First-principles data

HSEsol run on Y3Sc2Ga3N8 (space group Cm), on the lattice of Y3Sc2In3N8 finished: calculated energy band gap = 2.27 eV
EAM (force field) run on trigonal Fe3Co2Pt (space group P-3m1, trigonal) finished: Voigt–Reuss–Hill shear modulus = 80.37 GPa, Young's modulus (Voigt–Reuss–Hill average) = 215.8 GPa, second-order elastic constant C11 = 377.1 GPa, second-order elastic constant C12 = 170.7 GPa, second-order elastic constant C13 = 139.5 GPa, second-order elastic constant C33 = 404.4 GPa
PBEsol run on trigonal Ga3Sc2AlPN5 (space group P3, trigonal), +1.5% (11-20) biaxial strain finished: unit-cell edge length c = 5.408 angstrom, D_calc = 4.381 g/cm^3, average nearest-neighbor distance ⟨dNN⟩ = 2.001 angstrom, shortest bond length from P to its first coordination sphere = 2.353 angstrom, longest P–neighbour distance in the first coordination sphere = 2.741 angstrom, out-of-plane strain normal to (11-20) = -1.194 %
PBE+D3(BJ) run on InBi (space group P4/nmm), +2.4% uniaxial strain along [001], other dimensions held finished: lowest Γ-point phonon frequency excluding acoustic modes (imaginary reported as negative) = 49.25 cm^-1
PBEsol run on trigonal Li2FeP2S6 (space group P312, trigonal), +0.5% (0001) biaxial strain finished: net magnetic moment μ = 0.36 Bohr magnetons per atom
SCAN run on monoclinic GeSi2O6 (space group C2, monoclinic), -3% strain applied along the [100] axis finished: me* = 0.53 mₑ
PET-OMat-S+D3(BJ) (machine-learned potential) run on monoclinic In3GaSe4 (space group Cm, monoclinic) finished: Voigt–Reuss–Hill shear modulus = 15.04 GPa, Young's modulus (Voigt–Reuss–Hill average) = 38.28 GPa, ν (Hill average) = 0.273
CHGNet 0.3.0 (machine-learned potential) run on tetragonal Ca2Mn2N (space group P4/mmm, tetragonal), -0.5% (001) biaxial strain finished: strain energy = 0.343 meV atom⁻¹, ⟨σ∥⟩ (tension positive) = -0.518 GPa
HSE06@PBE run on arsenic selenide, ultrathin sheet finished: calculated energy band gap = 2.11 eV
PBE run on tetragonal Pb2TiNbO6 (space group P4/mmm, tetragonal), -2.25% (001) biaxial strain finished: average volume per atom = 12.7 Å^3/atom
PBE run on Ga2Sb2S3Te3, ultrathin sheet (remark: doubtful) finished: conduction band minimum below the vacuum level = 4.38 eV
GW (G₀W₀@LDA) run on SrZrO3 (space group P4mm) finished: calculated smallest direct gap = 5.640 eV